DFT results

- amorphous AlOF, reaction Al(C2H5)* + 2 F* → Al vacancy + AlF2(C2H5)(g) at a top Al atom (originally bonded to 4 F and 2 O), in a rebuilt form of the surface, 1.39 nm² cell: RPBE//r2SCAN+rVV10 (remark: not checked against measurements; one site of one small amorphous model) desorption energy of the volatile etch product 2.27 eV
- lanthanum-doped HfO2/SiO2 on (001) silicon, O atom (bonded to 4 Hf at 2.16 to 2.44 Å; 5.3 Å into the amorphous HfO2 from the SiO2/HfO2 interface nearest the channel's lower face) in a stack: PBEsol ΔSCF on HSE06 geometries (remark: atoms' shifts narrowly missed their lab check; one small model of the interface; includes this model's interface dipole) O 1s binding energy minus its mean inside the amorphous SiO2 on the top side of the channel -1.71 eV, initial-state O 1s CLS vs. the mean line inside a-SiO2 on the upper channel face -0.27 eV, final-state contribution to the O 1s core-level shift relative to the mean line inside the amorphous SiO2 on the upper face of the channel -1.44 eV
- pristine p(2×2)-reconstructed Si(100) with buckled dimers, surface Si atom (bonded to 3 Si, and to Si of the adsorbate; 0.3 Å below the adsorbate-free surface's top heavy atom) beside reacted SiBr4 (split into Br3Si (on Si) and Br (on Si)), coverage = 0.85/nm2: HSE06 ΔSCF on r2SCAN+rVV10 geometries (remark: its lab check passed, but had no case like this; other products may be lower) Si 2p3/2 BE (vs. E_vac of the adsorbate-free surface, one-point calibration to experiment) 104.61 eV, Si 2p3/2 chemical shift referenced to the substrate's own Si 2p3/2 line 0.32 eV
- monoclinic ZrO2 (P21/c), C on Zr's site, neutral, C relaxed off the site, like an interstitial beside a vacancy, 1e20 defects/cm³: r2SCAN + T-matrix and Boltzmann transport (remark: this method missed its lab check; the host's anharmonic force constants fit less well than usual) average phonon-defect relaxation rate 1/τ at 1.5 THz, force-constant change only 9.6 ns⁻¹, average phonon-defect relaxation rate 1/τ at 2 THz, force-constant change only 38 ns⁻¹, average phonon-defect relaxation rate 1/τ at 3 THz, force-constant change only 180 ns⁻¹, average phonon-defect relaxation rate 1/τ at 4 THz, force-constant change only 180 ns⁻¹, average phonon-defect relaxation rate 1/τ at 6 THz, force-constant change only 200 ns⁻¹, average phonon-defect relaxation rate 1/τ at 8 THz, force-constant change only 230 ns⁻¹
- gas-phase reaction MoO2Cl → MoO2 + Cl: a collision-limit estimate on CCSD(T)//PBE0-D3(BJ) with Lindemann falloff (remark: not checked against measurements; a large T1 diagnostic) log k upper limit (base 10, k in s⁻¹) at 300 °C and 100 Pa N2 -26.7
- gas-phase reaction AlHBr2 → AlBr + HBr: PBE0-D3(BJ) (remark: the same calculation in ωB97M-V missed its lab check on main-group barriers) ΔH‡(298 K), single step 250.4 kJ/mol, ΔS‡ at 298 K and 1 bar for one step 11 J/(mol K)
- isolated Ga adatom on the bare GaN(10-10) surface: HSE06//r2SCAN+rVV10 (remark: the same calculation in r2SCAN+rVV10 missed its lab check on barriers) hopping barrier along the easiest diffusion direction 0.486 eV, hopping barrier in the direction with the second-lowest diffusion barrier 1.132 eV
- C at the Σ3 (111)[1-10] symmetric tilt grain boundary in bcc Mo, substituting on the most compressed Mo site, one solute atom per 0.69 nm²: r2SCAN meta-GGA (remark: this method missed its lab check) energy of the segregated solute minus that of the solute on an interstitial site in bulk Mo -1.14 eV
- zinc-blende Si0.5Ge0.5, vacancy–C defect pair (V_Si–C_Si), an ordered alloy, charge +1, spin 1/2, about Cs symmetry, nucleus: Si with 4 Ge at 2.39 to 2.44 Å, 5.63 Å from the atom with the most spin: DD-PBE0 on HSE06 geometries (remark: sensitive to the k-mesh) integrated spin magnetization in the atom's Voronoi volume 0.020 electrons
- fluorinated β-Ga2O3(010), with 11.6 F per nm², ligand transfer F* + AlCl(CH3)2 → CH3* + AlFCl(CH3), which hands CH3 to a top Ga atom (originally bonded to 3 F and 2 O), 1.37 nm² cell: RPBE//r2SCAN+rVV10 (remark: r2SCAN+rVV10 missed its lab check on barriers; a higher saddle may lie on the way; the saddle covers only a later part of the step; the saddle may be that of another motion; the surface is metastable, as it has a lower form) activation barrier from the start of the path 0.03 eV, ETS − E_separated reactants -0.67 eV, overall barrier including desorption (largest rise from any state to a later one) 0.07 eV
- gas-phase dissociative ionization e⁻ + Sb(iPr)Cl2 → SbCl2 + iPr⁺ + 2 e⁻: PBE0-D3(BJ)//ωB97X-D3(BJ) (remark: not checked against measurements) thermochemical onset at 0 K 9.57 eV
- B20 RhGe (No. 198), cell and coordinates from the r²SCAN meta-GGA: LAK mean Fermi velocity vF 3.57 ×10⁵ m/s
- gas-phase reaction MoCl5(NiPr2) → MoCl5 + NiPr2: CCSD(T)//PBE0-D3(BJ) (remark: not checked against measurements) bond-breaking enthalpy at 298 K 139.5 kJ/mol
- bare Cu(100) following bromine adsorption, 15.8 × 10¹⁴ cm⁻² Br added, removal of one surface atom as CuBr2(g), periodic surface cell, 1.01 nm² in area: rev-vdW-DF2//r2SCAN+rVV10 (remark: not checked against measurements; a rebuilt layer, which a real surface needn't reach; an upper bound) removal energy at the easiest site found, with any ligands taken from the surface 2.20 eV
- freestanding HfO2 membrane with (-101) faces and 8 cation layers, derived from the monoclinic P21/c polymorph, after adsorption of 3 HCl per 35 Å² on each of the two surfaces: r2SCAN+rVV10 (remark: not checked against measurements) average cation Bader charge in cation layer 1 from the surface (averaged over both surfaces) 2.60 e, average cation Bader charge in cation layer 2 from the surface (averaged over both surfaces) 2.66 e, average cation Bader charge in cation layer 3 from the surface (averaged over both surfaces) 2.65 e, average cation Bader charge in cation layer 4 from the surface (averaged over both surfaces) 2.65 e
- RhSi growth by thermal atomic layer deposition with alternating Rh(acac)3 (first) and SiH3Cl (second) exposures on silicon-terminated, (011)-oriented RhSi in the MnP structure (b < a < c), doses: 10 Pa for 2 s then 100 Pa for 10 s, with 5 s purges, acac: acetylacetonate: a mean-field microkinetic model on rev-vdW-DF2 (worse than guessing on published processes) (remark: this model missed its lab check; growth from the precursor alone may be false; the model has no sink for the precursor's carbon, so any that stays limits growth; some by-products' volatility is assumed; no growth of RhSi, with solid SiO2 favoured; that may be false, as this functional puts deposition too far uphill) net per-cycle Rh growth at 300 °C 0.12 atoms/nm², net per-cycle Si growth at 300 °C 0.17 atoms/nm²
- C (Fd-3m), In on C's site at the coherent twin boundary on (111), charge 0, with its carrier, as in a heavily doped crystal: r2SCAN meta-GGA (remark: not checked against measurements) E_seg at the site nearest the fault plane, negative for binding -0.507 eV
- the reaction AlF2* → AlF* + F* on Al/Co-terminated CoAl(110): rev-vdW-DF2 Al-F separation at the saddle point for the dissociating bond 2.69 angstrom, TS imaginary mode frequency with a frozen slab (absolute value) 136 cm^-1, net atomic Bader charges summed over the adsorbate in the transition state -0.04 e, ΔE_ZPE‡ for the forward reaction -0.02 eV
- ZrO2 (polar orthorhombic Pca2₁) doped with Cd on 3.12% of the cation sublattice and charge-balanced by vacancies on 1.56% of O sites, fully relaxed, single Zr31CdO63 SQS: DFT (PBEsol) εr^S (static, mean) 26.2, static relative permittivity εr along the long axis a at constant strain 22.6, static dielectric constant along b at fixed strain 28.1, static dielectric tensor component ε33 at fixed strain, with 3 along the polar axis c 27.9
- Rh(cyclo[CH2CHCHCHCHCH]) adsorbed on Rh(111): rev-vdW-DF2 nearest-neighbour distance from adsorbate Rh to surface Rh 2.42 angstrom, nearest surface Rh distance from adsorbate C 2.13 angstrom, longest C–C bond in the adsorbed species 1.52 angstrom, maximum Rh–C bond distance in the adsorbate 2.15 angstrom
- CH3C(CH2)CH3 adsorbed on Si-terminated hexagonal MoSi2(10-11): RPBE//rev-vdW-DF2 (remark: the same calculation in rev-vdW-DF2 missed its lab check) adsorption energy ΔE_ads (exothermic negative) -0.40 eV, formation energy referenced to gas-phase CH4 and H2 3.28 eV
- 2H-WSe2 (No. 194), H interstitial, 2H polytype, at the measured lattice, charge +1, D3h symmetry, local vibrational mode: the highest of 2, 2-fold degenerate: DFT (PBEsol) harm. freq. 1355 cm^-1
- aqueous oxidation of the Si-Si bond of SiH2(OH)-SiH2BH3⁻ (a cluster model of boron-doped silicon) by H2O2, explicit solvation by 3 extra waters, 1 molar etchant, oxidation in more than one elementary step: ωB97M-V/C-PCM//B3LYP-D4 (remark: this method missed its lab check) Gibbs energy of activation at 25 °C taken as the largest increase from the reactants or any preceding minimum 122.5 kJ/mol, decadic logarithm of the Eyring–Polanyi rate per bond in s⁻¹ at 25 °C with etchant at 1 mol dm⁻³ -8.7
- CrB-type YSi (Cmcm): PBEsol + Boltzmann transport (remark: the same calculation in r2SCAN missed its lab check) ρph along the a axis at 673 K 163 μΩ-cm, ρb(673 K), phonon-limited 86.6 μΩ-cm, electron-phonon resistivity at 673 K along [001] 27.5 μΩ-cm, orientationally averaged phonon-limited resistivity at 673 K 55.6 μΩ-cm
- cyclo[CCH(O)CHCHCH]* → cyclo[CCCH(O)CHCH]* + H* on Ru(10-15): harmonic transition-state theory on optB88-vdW//rev-vdW-DF2 (remark: the same calculation in rev-vdW-DF2 missed its lab check on barriers) log10 of the forward rate constant in s⁻¹ at 200 °C 8.1, log10 of the forward rate constant in s⁻¹ at 300 °C 9.1, log10 of the forward rate constant in s⁻¹ at 400 °C 9.7, log10 of the reverse reaction rate per site in s⁻¹ at unit coverages and 300 °C 6.9
- a shorted capacitor of tetragonal (P4mm) PbZr0.5Ti0.5O3 (001) between RuO2-ended SrRuO3(001) electrodes, 17 cation planes thick, ending in PbO, ordered alloy, cubic perovskite SrRuO3 strained to fit the film, abrupt single-domain model, planes counted from the interface that the polarization points away from: r2SCAN+rVV10 (remark: not checked against measurements) cation–anion polar displacement along the film normal in cation plane 13 0.43 angstrom, cation–anion polar displacement along the film normal in cation plane 14 0.32 angstrom, cation–anion polar displacement along the film normal in cation plane 15 0.42 angstrom, cation–anion polar displacement along the film normal in cation plane 16 0.32 angstrom, cation–anion polar displacement along the film normal in cation plane 17 0.40 angstrom
- Rh5 cluster on freestanding monolayer MoS2 with one in 16 top S atoms missing, lowest-energy isomer identified, without surface reaction: DFT (PBEsol) (remark: the same calculation in r2SCAN+rVV10 missed its lab check; each separated part has a vacancy of its own) average adatom–adatom binding energy per atom of the cluster, isolated-adatom reference (positive = attractive) -0.41 eV, ΔE of fission into supported clusters of size 3 and 2 -0.67 eV
- substitutional S on the Si site at the Σ3 (112)[1-10] symmetric tilt grain boundary in CoSi2 (fluorite structure), solute on the Si site 1.0 Å away from the interface plane, boundary area of 1.04 nm² per solute atom: r2SCAN meta-GGA (remark: not checked against measurements) E_seg relative to a substitutional site in bulk CoSi2 (negative if bound) -0.22 eV
- TiN(001)/m-HfO2(010)/TiN(001) stack, Ti atom (bonded to 1 H at 1.85 Å and 5 N at 2.01 to 2.18 Å; bonded to the added H; in the electrode's outer plane) at interstitial H (1.7 Å into the monoclinic HfO2(010) from the electrode's outer plane) in a stack: r2SCAN ΔSCF (remark: atoms' shifts narrowly missed their lab check; one small model of the interface; the stack has a lower, rebuilt form; includes a wider rearrangement of the stack; atoms move off their sites) XPS binding-energy shift of Ti 2p from the same atom's defect-free value -0.15 eV
- ligand-exchange intermediate for AlF3(g) + Al(CH3)3(g) → Al(CH3)F2(g) + Al(CH3)2F(g), singlet state, after bond formation but before bond cleavage: PBE0-D3(BJ)//ωB97X-D3(BJ) (remark: not checked against measurements) 298 K enthalpy referenced to the isolated reactants -165.8 kJ/mol
- one Pt atom on free-standing monolayer h-BN with a four-atom hole (one N and its three neighbours) whose 6 rim atoms are replaced by O: rev-vdW-DF2 on r2SCAN+rVV10 geometries (remark: the same calculation in r2SCAN+rVV10 missed its lab check) binding energy at the most stable site, relative to the free atom (positive = bound) 1.10 eV, ETS − E_free atom for penetration through the sheet -0.31 eV, ΔE_min (ref. adatom on pristine sheet) 0.69 eV, ETS for penetration vs. adatom on the pristine sheet 1.47 eV
- gas-phase dissociative electron attachment e⁻ + SiMe3(NEt2) → SiMe2(NEt2) + CH3⁻: B2GP-PLYP-D3(BJ)//ωB97X-D3(BJ) (remark: not checked against measurements) thermochemical onset at 0 K 3.82 eV